Relaxed structures from a DFT study of interstitial Zn near the interface of amorphous Al2O3 on amorphous InGaZn4O7

They can include metastable forms and reference structures, such as a clean host or a free molecule. Learned potentials proposed many of the starting structures, and made any amorphous part.

A periodic cell (Al52Ga11In11O155Zn45, charge +2), relaxed in r2SCAN:
274
Lattice="11 0 0 0 11 0 0 0 25.5228" pbc="T T T"
Al 3.634 1.371 0.039
Zn 3.558 4.368 0.055
O 5.521 3.897 0.19
O 8.595 7.761 0.187
Zn 0.578 1.358 0.262
Al 10.713 4.579 0.359
Zn 5.114 8.648 0.419
Ga 6.656 0.507 0.53
Zn 2.246 7.028 0.454
Zn 10.541 7.897 0.454
O 7.024 9.737 0.596
In 7.606 5.826 0.699
O 3.231 8.883 0.809
Zn 8.626 2.313 1.438
O 3.006 5.594 1.42
O 6.038 7.2 1.441
O 3.937 1.906 1.693
O 10.428 1.563 1.851
O 6.877 1.377 2.133
O 7.77 3.991 2.074
O 10.872 4.47 2.145
O 0.905 7.599 2.083
In 7.768 8.458 2.143
In 5.708 3.201 2.292
Zn 4.482 6.51 2.376
Zn 1.377 5.681 2.59
O 8.724 6.6 2.567
Zn 2.383 8.921 2.664
Zn 10.727 10.899 2.821
O 9.558 9.358 2.978
O 1.681 10.699 3.021
Ga 3.06 0.965 3.052
Zn 0.342 2.778 3.187
O 4.88 4.879 3.329
Zn 10.507 7.676 3.52
O 3.818 7.903 3.611
In 8.954 4.82 3.654
O 6.968 9.583 3.673
O 2.168 2.436 3.814
O 4.418 10.983 3.799
Zn 6.334 0.609 3.852
O 5.471 2.502 4.403
O 1.964 5.462 4.449
Zn 5.266 8.966 4.449
Ga 8.666 10.012 4.629
O 10.207 3.372 4.718
In 3.439 3.841 4.671
O 10.299 0.167 4.809
Zn 5.745 5.772 4.833
O 0.959 8.387 4.818
O 9.968 6.319 5.042
Zn 2.632 7.292 5.063
Zn 1.043 10.334 5.235
O 7.569 5.024 5.276
O 7.679 0.439 5.366
O 6.368 7.4 5.574
Zn 4.34 0.582 5.669
In 0.389 4.83 5.748
O 8.936 8.647 5.846
Zn 9.436 1.58 5.914
Ga 8.14 6.864 5.922
O 4.658 4.676 6.089
O 2.487 0.282 6.16
In 6.462 3.257 6.179
O 5.04 9.778 6.213
In 10.796 7.965 6.571
O 1.85 3.582 6.651
O 3.295 7.724 6.812
Zn 6.65 10.796 6.911
Zn 1.518 1.658 6.98
O 5.429 1.469 7.059
O 8.211 2.483 7.138
Zn 5.389 8.157 7.242
Zn 2.913 9.621 7.348
O 0.586 6.178 7.422
O 0.827 9.531 7.409
O 10.724 1.49 7.592
O 8.711 6.847 7.746
Zn 4.683 5.131 7.958
O 6.237 4.034 8.219
Zn 2.368 6.805 8.186
O 6.77 9.594 8.417
Zn 9.693 2.865 8.528
Ga 1.971 3.83 8.505
O 5.577 6.762 8.548
Zn 4.232 1.196 8.559
Zn 0.071 10.835 8.607
Zn 6.975 2.328 8.765
Zn 7.282 5.621 8.844
O 2.581 2.14 8.933
Zn 10.202 5.721 8.878
O 3.873 10.309 8.922
O 3.111 5.126 9.108
In 8.365 8.486 9.149
O 8.773 4.461 9.348
O 0.379 4.015 9.371
O 9.543 10.127 9.684
O 2.344 7.759 9.805
O 5.673 1.392 9.941
Zn 5.695 10.223 10.045
O 8.549 2.027 10.062
O 10.366 7.161 10.187
O 1.166 10.974 10.249
O 7.505 7.074 10.431
Zn 5.516 7.301 10.395
In 2.847 9.621 10.664
Ga 8.552 0.35 10.786
Ga 1.018 7.291 10.936
In 2.132 1.705 10.99
Ga 8.387 3.675 11.08
Zn 3.504 5.113 11.091
Zn 0.355 4.366 11.304
O 4.747 8.85 11.258
O 7.186 10.309 11.311
Ga 5.388 2.465 11.385
O 6.569 3.905 11.354
Zn 10.806 10.012 11.387
O 3.699 3.222 11.625
Zn 8.955 6.934 11.716
O 3.436 0.311 11.84
O 9.584 4.944 11.821
O 1.671 5.771 11.916
O 4.893 6.147 11.944
O 1.154 8.774 12.022
O 9.733 0.38 12.2
O 0.685 2.658 12.167
O 9.358 8.567 12.723
Zn 6.425 5.307 12.757
O 8.406 2.645 12.858
Zn 4.726 7.857 12.971
Zn 7.729 9.574 13
O 5.593 1.603 13.113
Ga 10.126 1.955 13.11
Al 4.079 0.542 13.435
O 7.963 6.179 13.637
Al 1.971 6.071 13.704
Zn 0.009 8.554 13.669
Zn 9.604 5.222 13.757
Zn 4.182 3.34 13.944
O 2.989 7.496 13.885
Ga 7.027 2.443 14.06
Zn 1.501 2.687 14.144
O 6.308 8.283 14.138
O 3.143 1.704 14.28
O 6.061 4.081 14.327
O 2.587 4.519 14.307
O 0.31 6.609 14.266
O 10.45 3.691 14.367
O 4.19 9.977 14.352
O 0.115 1.255 14.458
O 7.167 10.614 14.577
O 1.21 9.601 14.836
Al 2.83 8.892 14.941
Al 7.565 7.28 14.974
Al 5.767 9.739 15.251
Al 0.323 10.968 15.553
O 7.696 1.885 15.693
Al 8.105 0.19 15.915
O 9.12 7.682 15.868
O 9.66 10.361 15.92
Al 0.064 6.719 16.046
Al 10.607 3.613 16.076
Al 5.807 4.761 16.062
O 4.242 5.682 16.1
O 4.459 3.26 16.167
Al 2.898 4.417 16.203
O 1.398 3.232 16.276
O 6.782 6.362 16.251
O 1.648 5.927 16.497
O 5.24 0.149 16.584
O 10.086 5.312 16.648
O 3.143 8.374 16.597
O 6.45 8.936 16.704
O 7.309 4.124 16.987
Al 9.692 8.945 16.979
O 0.849 0.503 17.071
Al 4.725 1.791 17.103
O 0.297 8.194 17.108
O 9.678 2.729 17.224
Al 7.826 2.443 17.479
Al 8.44 5.364 17.517
Al 3.466 6.531 17.464
Al 1.522 1.981 17.571
O 7.718 0.131 17.689
Al 6.399 7.486 17.801
Al 1.891 8.687 17.838
O 3.199 1.575 18.013
Al 6.07 10.293 17.981
O 6.077 2.321 18.171
O 2.998 4.644 18.151
Zn 0.958 5.089 18.168
O 5.011 6.557 18.453
O 7.76 6.624 18.579
O 2.412 7.251 18.701
O 9.42 9.464 18.661
O 0.82 3.052 18.809
O 2.223 10.059 18.854
Al 10.008 3.025 19.122
O 9.194 4.627 19.064
O 5.94 8.844 19.055
Al 8.893 0.182 19.245
O 8.581 1.951 19.186
Al 3.345 0.352 19.287
O 5.103 0.162 19.375
Al 5.896 3.057 19.739
Al 2.807 4.232 19.901
O 6.536 4.686 20.056
O 1.115 5.426 20.061
Al 5.301 5.946 20.084
Al 9.974 8.563 20.066
O 10.649 0.331 20.221
O 4.124 3.051 20.213
Al 8.223 5.659 20.162
O 0.708 8.495 20.164
Al 2.001 7.149 20.406
Al 1.153 10.23 20.428
O 9.379 7.019 20.46
Al 5.06 8.646 20.583
O 7.77 10.749 20.57
O 3.7 5.596 20.699
O 2.437 0.473 20.796
Al 6.144 0.31 20.907
O 10.454 3.065 20.943
O 3.331 8.367 21.013
O 6.108 2.052 21.186
O 5.916 7.179 21.192
Al 0.491 4.41 21.382
Al 10.738 1.469 21.678
O 9.546 9.208 21.662
O 5.331 9.956 21.694
O 2.173 3.871 21.803
Al 4.518 2.578 21.92
O 8.418 5.571 22.025
O 1.875 6.68 22.148
Al 9.072 7.322 22.203
Al 8.424 10.48 22.261
O 0.928 10.169 22.367
O 9.247 1.131 22.537
Al 3.343 5.357 22.532
Al 2.377 0.361 22.591
O 4.045 1.115 22.748
O 4.762 4.078 22.847
Al 3.034 8.084 22.804
O 1.114 1.713 22.872
O 6.863 0.306 23.021
O 10.808 4.82 22.965
O 7.673 7.964 23.021
Al 6.027 7.231 23.11
O 4.263 6.828 23.174
O 10.488 7.513 23.274
O 7.57 3.39 23.415
Al 8.963 4.599 23.362
Al 10.645 9.336 23.404
Al 5.101 10.541 23.422
O 3.266 9.858 23.495
Al 7.917 1.666 23.57
Al 1.649 3.282 23.745
Al 0.86 6.368 23.674
O 8.999 9.96 23.925
O 2.288 5.043 24.012
Al 6.076 4.235 24.054
O 5.774 8.86 24.121
O 6.595 5.89 24.223
O 1.994 7.853 24.26
Al 7.736 8.901 24.587
O 3.065 2.736 24.681
Al 2.147 9.587 25.035
O 5.059 0.415 25.101
O 0.439 3.168 25.112
O 9.104 4.739 25.14
O 0.333 9.528 25.103
O 8.025 1.486 25.294
O 0.385 6.138 25.427
O 2.181 0.355 25.464

A periodic cell (Al52Ga11In11O155Zn45, charge +2), relaxed in HSE06:
274
Lattice="11 0 0 0 11 0 0 0 25.5228" pbc="T T T"
Al 3.64 1.357 0
Zn 3.56 4.354 0.039
Zn 0.584 1.365 0.191
O 5.512 3.859 0.179
O 8.6 7.765 0.186
Al 10.726 4.578 0.326
Zn 2.244 7.016 0.413
Zn 10.548 7.888 0.43
Zn 5.123 8.647 0.4
Ga 6.664 0.502 0.513
O 7.037 9.736 0.576
In 7.625 5.838 0.693
O 3.23 8.87 0.776
Zn 8.628 2.315 1.411
O 3.016 5.602 1.391
O 6.045 7.208 1.433
O 3.936 1.886 1.659
O 10.446 1.569 1.805
O 6.879 1.373 2.11
O 7.779 3.996 2.056
O 10.898 4.467 2.104
O 0.907 7.591 2.083
In 7.769 8.457 2.119
In 5.729 3.2 2.262
Zn 4.482 6.515 2.359
Zn 1.391 5.676 2.559
O 8.697 6.591 2.558
Zn 2.394 8.915 2.609
Zn 10.692 10.9 2.747
O 9.555 9.35 2.947
Ga 3.067 0.977 3.023
O 1.678 10.7 3
Zn 0.338 2.789 3.159
O 4.873 4.873 3.295
Zn 10.505 7.679 3.509
In 8.937 4.821 3.644
O 3.815 7.913 3.597
O 6.976 9.597 3.631
O 4.398 0.019 3.826
O 2.18 2.441 3.794
Zn 6.313 0.647 3.858
O 5.539 2.542 4.353
O 1.968 5.463 4.433
Zn 5.31 8.936 4.42
In 3.447 3.851 4.618
Ga 8.654 10.012 4.593
O 10.205 3.401 4.679
O 10.279 0.171 4.754
Zn 5.765 5.71 4.815
O 0.942 8.405 4.836
O 9.961 6.324 5.017
Zn 2.619 7.311 5.041
Zn 1.06 10.363 5.044
O 7.583 5.009 5.284
O 7.682 0.428 5.357
O 6.352 7.365 5.529
Zn 4.245 0.448 5.72
In 0.385 4.84 5.711
O 8.921 8.641 5.802
Zn 9.402 1.532 5.929
Ga 8.126 6.865 5.89
O 4.64 4.64 6.065
O 2.379 0.196 6.186
In 6.434 3.218 6.177
O 5.109 9.738 6.18
In 10.764 7.972 6.549
O 1.776 3.568 6.648
O 3.234 7.732 6.815
Zn 6.635 10.805 6.907
O 5.357 1.455 7.006
Zn 1.481 1.643 6.992
O 8.168 2.444 7.16
Zn 5.28 8.11 7.181
O 0.539 6.168 7.391
Zn 2.724 9.582 7.436
O 10.676 1.446 7.598
O 0.738 9.382 7.622
O 8.684 6.88 7.724
Zn 4.667 5.123 7.936
O 6.226 4.037 8.198
Zn 2.293 6.806 8.193
Zn 9.679 2.843 8.537
Ga 1.938 3.825 8.489
O 5.574 6.768 8.511
O 6.785 9.713 8.487
Zn 4.213 1.182 8.55
Zn 0.011 10.819 8.65
Zn 6.968 2.345 8.783
Zn 7.277 5.639 8.783
O 2.525 2.115 8.868
Zn 10.197 5.737 8.871
O 3.799 10.309 8.897
O 3.082 5.123 9.059
In 8.306 8.498 9.107
O 8.758 4.468 9.314
O 0.366 4.006 9.395
O 9.475 10.111 9.733
O 2.378 7.718 9.84
O 5.654 1.428 9.924
O 8.558 2.047 10.133
Zn 5.683 10.269 10.092
O 10.401 7.095 10.242
O 1.115 10.975 10.289
O 7.512 7.094 10.409
Zn 5.514 7.299 10.368
In 2.821 9.619 10.653
Ga 8.521 0.349 10.817
In 2.116 1.697 10.931
Ga 8.364 3.727 11.038
Ga 1.046 7.281 10.973
Zn 3.478 5.135 11.072
O 4.741 8.862 11.199
Zn 0.311 4.428 11.313
Ga 5.333 2.488 11.373
O 3.634 3.219 11.448
O 6.572 3.876 11.411
Zn 10.737 9.916 11.38
O 7.111 10.455 11.432
O 3.486 0.344 11.738
Zn 8.947 6.941 11.736
O 9.53 4.931 11.849
O 4.884 6.16 11.921
O 1.679 5.77 11.968
O 1.163 8.779 12.018
O 0.625 2.644 12.133
O 9.725 0.35 12.235
O 9.361 8.619 12.669
Zn 6.364 5.3 12.793
Zn 4.747 7.918 12.932
Ga 10.129 1.898 13.048
Zn 7.71 9.595 13.047
O 8.494 2.771 13.059
O 5.547 1.698 13.152
Al 4.021 0.621 13.361
O 7.912 6.194 13.645
Al 2.052 6.187 13.74
Zn 10.977 8.579 13.706
Zn 9.331 4.96 13.813
Zn 1.563 3.083 13.86
O 3.044 7.632 13.853
O 2.975 1.793 14.055
Ga 7.045 2.399 14.142
Zn 4.27 3.272 14.132
O 6.301 8.364 14.091
O 2.733 4.63 14.295
O 4.185 10.115 14.292
O 6.132 4.073 14.401
O 0.486 6.801 14.363
O 10.764 4.035 14.466
O 7.146 10.673 14.623
O 10.817 1.527 14.718
O 1.187 9.856 14.671
Al 2.786 9.074 14.852
Al 7.511 7.344 14.973
Al 5.707 9.797 15.258
Al 0.286 0.056 15.58
O 7.734 1.876 15.798
Al 10.799 2.978 15.83
O 8.967 7.873 15.814
Al 8.061 0.152 16.012
O 9.67 10.431 15.982
Al 5.908 4.83 16.09
Al 0.312 6.722 16.107
O 4.457 3.165 16.16
Al 2.94 4.385 16.204
O 4.302 5.604 16.202
O 6.705 6.441 16.22
O 1.546 3.174 16.274
O 1.832 5.911 16.541
O 3.127 8.687 16.488
O 5.276 0.182 16.596
O 6.268 8.905 16.697
O 7.41 4.239 16.982
O 10.231 5.711 17.028
O 0.383 8.302 16.995
Al 9.722 8.939 16.952
O 0.803 0.684 17.06
Al 4.806 1.782 17.178
O 9.751 2.998 17.186
Al 7.917 2.588 17.474
Al 1.662 2.025 17.633
Al 8.618 5.373 17.64
Al 3.478 6.295 17.626
O 7.694 10.932 17.744
Al 6.384 7.445 17.791
Al 1.973 8.736 17.768
Al 6.036 10.216 17.979
O 3.282 1.547 18.078
Zn 0.804 5.016 18.112
O 6.163 2.391 18.195
O 3.025 4.571 18.203
O 5.033 6.499 18.516
O 7.741 6.581 18.611
O 2.477 7.308 18.668
O 9.505 9.407 18.664
O 0.896 3.039 18.86
O 2.178 10.087 18.85
O 8.726 1.853 19.009
Al 10.081 2.996 19.123
O 5.954 8.794 19.081
Al 8.91 0.092 19.206
O 9.158 4.542 19.188
Al 3.364 0.3 19.321
O 5.125 0.137 19.363
Al 5.872 3.063 19.772
Al 2.765 4.203 19.933
O 1.139 5.409 20.027
O 6.526 4.663 20.13
Al 5.306 5.922 20.144
Al 10.01 8.507 20.074
O 10.673 0.297 20.247
Al 8.19 5.641 20.21
O 0.737 8.46 20.203
O 4.113 3.038 20.255
Al 2.03 7.134 20.376
Al 1.156 10.204 20.439
O 9.392 6.975 20.482
Al 5.088 8.616 20.6
O 7.805 10.762 20.57
O 3.69 5.577 20.711
O 2.467 0.418 20.825
Al 6.17 0.288 20.885
O 10.481 3.034 20.944
O 3.36 8.343 21.008
O 6.11 2.025 21.186
O 5.929 7.157 21.234
Al 0.475 4.423 21.36
Al 10.761 1.44 21.679
O 9.543 9.177 21.654
O 5.349 9.951 21.682
O 2.145 3.867 21.812
Al 4.53 2.553 21.943
O 8.384 5.579 22.06
O 1.882 6.665 22.129
Al 9.069 7.317 22.212
Al 8.453 10.479 22.251
O 0.933 10.152 22.389
O 9.267 1.127 22.542
Al 3.335 5.352 22.532
Al 2.386 0.336 22.608
O 4.053 1.099 22.774
Al 3.042 8.066 22.786
O 1.131 1.69 22.868
O 4.761 4.061 22.858
O 10.789 4.835 22.937
O 6.884 0.29 23.016
O 7.678 7.947 23.043
Al 6.031 7.217 23.132
O 4.264 6.812 23.185
O 10.487 7.506 23.277
O 7.577 3.381 23.419
Al 8.962 4.598 23.365
Al 10.656 9.318 23.403
Al 5.116 10.529 23.408
O 3.283 9.835 23.479
Al 7.927 1.655 23.557
Al 0.859 6.361 23.646
Al 1.655 3.279 23.708
O 9.017 9.951 23.913
O 2.283 5.039 24.003
Al 6.082 4.221 24.059
O 5.778 8.854 24.11
O 1.987 7.851 24.228
O 6.584 5.876 24.254
Al 7.747 8.903 24.578
O 3.048 2.729 24.672
Al 2.15 9.574 25.001
O 5.07 0.398 25.091
O 0.427 3.172 25.057
O 9.109 4.743 25.135
O 0.341 9.516 25.103
O 8.031 1.476 25.277
O 2.187 0.342 25.417
O 0.393 6.138 25.405

A periodic cell (Al52Ga11In11O155Zn45, charge +2), relaxed in HSE06:
274
Lattice="11 0 0 0 11 0 0 0 25.5228" pbc="T T T"
Zn 3.551 4.377 0.033
Zn 0.574 1.378 0.193
O 5.504 3.881 0.165
O 8.578 7.768 0.171
Al 10.714 4.591 0.322
Zn 2.224 7.029 0.407
Zn 10.528 7.899 0.43
Zn 5.106 8.644 0.387
Ga 6.644 0.505 0.507
O 7.011 9.737 0.568
In 7.599 5.836 0.685
O 3.213 8.88 0.766
Zn 8.613 2.315 1.407
O 3.005 5.619 1.389
O 6.027 7.209 1.424
O 3.931 1.889 1.656
O 10.437 1.576 1.805
O 6.863 1.377 2.103
O 7.769 3.998 2.055
O 10.893 4.479 2.099
O 0.895 7.602 2.081
In 7.757 8.46 2.113
In 5.718 3.21 2.265
Zn 4.47 6.522 2.368
O 8.68 6.593 2.547
Zn 1.385 5.687 2.568
Zn 2.387 8.922 2.611
Zn 10.686 10.911 2.757
O 9.546 9.354 2.945
Ga 3.061 0.986 3.026
O 1.672 10.709 3.004
Zn 0.336 2.804 3.158
O 4.864 4.881 3.305
Zn 10.506 7.693 3.521
In 8.934 4.831 3.642
O 3.804 7.921 3.606
O 6.968 9.595 3.631
O 4.393 0.03 3.826
O 2.18 2.454 3.796
Zn 6.308 0.656 3.86
O 5.546 2.553 4.356
O 1.964 5.471 4.442
Zn 5.307 8.934 4.431
In 3.441 3.86 4.642
Ga 8.646 10.01 4.596
O 10.207 3.415 4.678
O 10.272 0.171 4.761
Zn 5.762 5.712 4.83
O 0.94 8.407 4.847
O 9.964 6.331 5.019
Zn 2.62 7.317 5.066
Zn 1.053 10.363 5.059
O 7.585 5.018 5.287
O 7.674 0.427 5.358
O 6.348 7.369 5.545
Zn 4.235 0.452 5.718
In 0.385 4.844 5.727
O 8.92 8.644 5.808
Zn 9.399 1.529 5.942
Ga 8.125 6.867 5.901
O 4.644 4.642 6.088
O 2.374 0.196 6.197
In 6.436 3.22 6.192
O 5.086 9.736 6.187
In 10.762 7.959 6.566
O 1.788 3.578 6.661
O 3.231 7.719 6.848
Zn 6.618 10.812 6.904
O 5.35 1.457 7.001
Zn 1.492 1.653 7.005
O 8.174 2.449 7.168
Zn 5.28 8.112 7.203
O 0.545 6.162 7.416
Zn 2.738 9.583 7.444
O 10.683 1.451 7.6
O 0.752 9.365 7.63
O 8.704 6.886 7.732
Zn 4.677 5.127 7.971
O 6.242 4.042 8.209
Zn 2.295 6.807 8.248
Ga 1.962 3.831 8.509
O 5.596 6.772 8.534
O 6.762 9.717 8.48
Zn 4.232 1.174 8.557
Zn 9.693 2.851 8.555
Zn 0.019 10.815 8.633
Zn 6.99 2.363 8.815
Zn 7.302 5.631 8.813
O 2.546 2.11 8.865
Zn 10.231 5.732 8.929
O 3.82 10.298 8.916
O 3.102 5.115 9.107
In 8.288 8.514 9.08
O 0.392 3.991 9.424
O 8.78 4.469 9.359
O 9.482 10.103 9.717
O 5.66 1.428 9.938
O 2.427 7.67 9.921
O 8.578 2.04 10.124
Zn 5.697 10.27 10.114
O 10.486 7.078 10.3
O 1.149 10.946 10.256
O 7.538 7.112 10.408
Zn 5.527 7.291 10.396
In 2.847 9.598 10.669
Ga 8.564 0.355 10.834
In 2.137 1.668 10.915
Ga 8.4 3.695 11.104
Ga 1.115 7.232 11.09
Zn 3.47 5.124 11.182
O 4.768 8.857 11.249
Zn 10.765 9.886 11.328
Ga 5.35 2.484 11.394
O 6.591 3.869 11.421
Zn 0.358 4.412 11.351
O 7.139 10.468 11.431
O 3.643 3.189 11.485
Zn 8.987 6.958 11.704
O 3.471 0.315 11.791
O 9.572 4.928 11.873
O 4.932 6.148 11.954
O 1.198 8.797 12.05
O 0.678 2.609 12.139
O 1.697 5.734 12.098
O 9.808 0.34 12.212
O 9.381 8.632 12.671
Zn 6.442 5.298 12.806
O 8.489 2.656 12.954
Zn 4.72 7.864 12.969
Zn 7.723 9.583 13.027
Ga 10.166 1.898 13.054
O 5.553 1.68 13.176
Al 4.034 0.573 13.406
O 7.976 6.218 13.653
Zn 0.018 8.632 13.679
Zn 9.635 5.285 13.817
Zn 1.623 2.993 13.857
O 3.002 7.575 13.923
Al 2.001 6.113 14.019
Ga 7.093 2.411 14.116
O 6.329 8.36 14.1
O 3.022 1.715 14.183
Zn 4.318 3.222 14.153
O 2.786 4.521 14.29
O 0.264 6.743 14.267
O 10.763 3.947 14.403
O 6.174 4.064 14.397
O 4.199 10.055 14.358
O 7.181 10.684 14.61
O 10.844 1.485 14.728
O 1.245 9.798 14.785
Al 2.834 8.996 14.939
Al 7.546 7.334 14.974
Al 5.771 9.788 15.248
Al 0.306 0.035 15.615
O 7.793 1.902 15.782
Al 10.814 2.962 15.813
O 9.054 7.782 15.844
Al 8.086 0.181 15.997
Al 0.16 6.803 16.045
O 9.672 10.406 15.962
Al 5.919 4.827 16.078
O 4.316 5.636 16.117
O 1.824 6.048 16.136
O 4.517 3.21 16.204
Al 2.967 4.397 16.194
O 6.711 6.45 16.212
O 1.546 3.192 16.284
O 5.304 0.178 16.591
O 3.167 8.457 16.587
O 6.356 8.925 16.692
O 7.431 4.249 16.984
O 0.357 8.341 16.984
Al 9.69 8.956 16.973
O 0.776 0.701 17.097
O 10.283 5.709 17.075
Al 4.836 1.781 17.171
O 9.797 3.034 17.198
Al 3.456 6.568 17.369
Al 7.948 2.601 17.475
Al 1.669 2.039 17.633
Al 8.639 5.367 17.656
O 7.727 10.971 17.732
Al 6.395 7.458 17.778
Al 1.903 8.716 17.814
O 3.295 1.542 18.042
Al 6.079 10.242 17.983
O 2.878 4.706 18.064
Zn 0.852 5.099 18.072
O 6.192 2.385 18.19
O 4.96 6.588 18.438
O 7.739 6.587 18.594
O 2.329 7.218 18.604
O 9.486 9.418 18.673
O 2.197 10.086 18.823
O 0.977 3.05 18.911
O 8.766 1.876 19.002
Al 10.118 3.026 19.126
O 5.974 8.817 19.067
Al 8.927 0.121 19.216
O 9.144 4.549 19.207
Al 3.373 0.308 19.304
O 5.131 0.152 19.356
Al 5.846 3.095 19.74
Al 2.684 4.216 19.817
O 1.093 5.396 20.032
O 6.468 4.709 20.072
Al 5.23 5.961 20.061
Al 10 8.516 20.079
O 10.67 0.3 20.24
O 4.069 3.088 20.172
Al 8.152 5.657 20.207
O 0.732 8.468 20.161
Al 2.025 7.094 20.351
Al 1.153 10.207 20.431
O 9.36 6.994 20.476
O 3.613 5.6 20.635
Al 5.081 8.639 20.574
O 7.795 10.794 20.561
O 2.46 0.422 20.801
Al 6.16 0.323 20.902
O 10.483 3.032 20.945
O 3.342 8.345 20.955
O 6.054 2.067 21.157
O 5.894 7.158 21.185
Al 0.471 4.416 21.376
Al 10.753 1.44 21.68
O 9.538 9.195 21.651
O 5.329 9.966 21.667
O 2.145 3.867 21.827
Al 4.458 2.593 21.888
O 8.357 5.585 22.051
O 1.856 6.678 22.112
Al 9.049 7.32 22.207
Al 8.437 10.49 22.242
O 0.924 10.155 22.37
O 9.256 1.134 22.54
Al 3.305 5.357 22.496
Al 2.375 0.348 22.592
O 4.029 1.127 22.739
O 4.735 4.086 22.817
Al 3.018 8.079 22.753
O 1.121 1.693 22.866
O 10.767 4.847 22.936
O 6.859 0.318 22.976
O 7.649 7.962 23.012
O 4.241 6.824 23.135
Al 6.006 7.221 23.096
O 10.467 7.514 23.267
O 7.557 3.39 23.406
Al 8.941 4.608 23.36
Al 10.635 9.327 23.392
Al 5.094 10.541 23.393
O 3.268 9.849 23.455
Al 7.91 1.668 23.55
Al 0.845 6.374 23.641
Al 1.653 3.289 23.708
O 8.987 9.957 23.904
Al 6.053 4.234 24.031
O 2.271 5.059 23.996
O 5.757 8.862 24.092
O 6.559 5.889 24.227
O 1.978 7.863 24.211
Al 7.72 8.901 24.565
O 3.045 2.746 24.672
Al 2.136 9.583 24.988
O 5.056 0.414 25.068
O 0.42 3.185 25.053
O 9.093 4.751 25.13
O 0.324 9.524 25.088
O 8.012 1.477 25.268
O 2.176 0.353 25.406
O 0.376 6.154 25.398
Al 3.629 1.369 25.52
